## PbTeO3 (R3c, No. 161)
DFT (r2SCAN) results
density: 7.09 g/cm³
energy above competing phases: 92 meV/atom
cohesive energy: 3.85 eV/atom
measured: PbTeO3 (monoclinic): density = 7.282 g/cm³ (X-ray density)

## RhCaGe2 (Cmcm, No. 63)
DFT (r2SCAN) results
density: 6.04 g/cm³
energy above competing phases: 62 meV/atom
cohesive energy: 4.51 eV/atom
states at Fermi level: 0.42 per eV per atom

## LaPt2Cd3 (P6/mmm)
DFT (r2SCAN) results
density: 11.18 g/cm³
energy above competing phases: 87 meV/atom
cohesive energy: 3.68 eV/atom
states at Fermi level: 0.49 per eV per atom

## InZr (P4/mmm, No. 123)
DFT (r2SCAN) results
density: 7.80 g/cm³
energy above competing phases: -34 meV/atom
cohesive energy: 4.48 eV/atom
states at Fermi level: 0.58 per eV per atom

## AlCuLi2 (F-43m, No. 216)
r2SCAN+rVV10 results
density: 3.21 g/cm³
energy above competing phases: 14 meV/atom
cohesive energy: 2.93 eV/atom
states at Fermi level: 0.31 per eV per atom

## Be2LiKF6 (P4_2/n, No. 86)
r2SCAN+rVV10 results
density: 2.11 g/cm³
cohesive energy: 4.95 eV/atom

## ZrGeTe3Se (C2/m, No. 12)
r2SCAN+rVV10 results
density: 5.97 g/cm³
cohesive energy: 4.06 eV/atom
states at Fermi level: 0.022 per eV per atom

## Ti2Sc3Si3 (P6_3/mcm, No. 193)
DFT (r2SCAN) results
density: 3.69 g/cm³
cohesive energy: 5.23 eV/atom
states at Fermi level: 0.672 per eV per atom

## ThCs2Br6 (P-3m1, No. 164)
r2SCAN+rVV10 results
density: 4.79 g/cm³
energy above competing phases: -74 meV/atom
cohesive energy: 3.95 eV/atom

## Li3PO2S2 (P2_1, No. 4)
r2SCAN+rVV10 results
density: 2.18 g/cm³
energy above competing phases: 33 meV/atom
cohesive energy: 4.35 eV/atom

## HfGe2O6 (R3, No. 146)
r2SCAN+rVV10 results
density: 6.96 g/cm³
energy above competing phases: 139 meV/atom
cohesive energy: 5.98 eV/atom

## Ti2PbCaO6 (Pmc2_1, No. 26)
r2SCAN+rVV10 results
density: 6.22 g/cm³
energy above competing phases: 18 meV/atom
cohesive energy: 6.26 eV/atom

## SrCu2GeAs (I4mm)
DFT (r2SCAN) results
density: 6.50 g/cm³
energy above competing phases: 43 meV/atom
cohesive energy: 3.79 eV/atom
states at Fermi level: 0.24 per eV per atom

## AlCr4GeC2 (P-6m2, No. 187)
DFT (r2SCAN) results
density: 6.06 g/cm³
energy above competing phases: 8 meV/atom
states at Fermi level: 0.47 per eV per atom

## SrHfP2O8 (C2/m, No. 12)
DFT (r2SCAN) results
density: 4.55 g/cm³
energy above competing phases: 9 meV/atom
cohesive energy: 6.22 eV/atom

## Hf3N2S (P63/mmc)
r2SCAN+rVV10 results
density: 12.46 g/cm³
cohesive energy: 7.33 eV/atom
states at Fermi level: 0.067 per eV per atom

## SrNiPdAs2 (I4/mmm)
r2SCAN+rVV10 results
density: 7.38 g/cm³
energy above competing phases: -30 meV/atom
cohesive energy: 4.31 eV/atom
states at Fermi level: 0.45 per eV per atom

## TiCs4GeO6 (Cmc2_1, No. 36)
r2SCAN+rVV10 results
density: 4.81 g/cm³
energy above competing phases: -3 meV/atom
cohesive energy: 4.75 eV/atom

## Cs2PbCl6 (Fm-3m)
r2SCAN+rVV10 results
density: 4.09 g/cm³
energy above competing phases: -67 meV/atom
cohesive energy: 3.08 eV/atom

## RhMg2H2 (I4/mmm, No. 139)
DFT (r2SCAN) results
density: 4.61 g/cm³
cohesive energy: 2.84 eV/atom
states at Fermi level: 0.291 per eV per atom

## zinc-blende BeTe
DFT (r2SCAN) results
density: 5.01 g/cm³
energy above competing phases: -465 meV/atom
cohesive energy: 3.50 eV/atom
measured: density = 5.09 g/cm³ (zincblende, calculated (X-ray) density), cohesive energy = 661 kJ/mol (heats of formation)

## TlKTe2 (R-3m, No. 166)
r2SCAN+rVV10 results
density: 5.91 g/cm³
energy above competing phases: 158 meV/atom
cohesive energy: 2.58 eV/atom

## LiBaSb (P63/mmc)
DFT (r2SCAN) results
density: 4.58 g/cm³
energy above competing phases: -67 meV/atom
cohesive energy: 3.20 eV/atom

## BiCa2TlS4 (Cmmm, No. 65)
r2SCAN+rVV10 results
density: 5.21 g/cm³
energy above competing phases: 32 meV/atom
cohesive energy: 4.17 eV/atom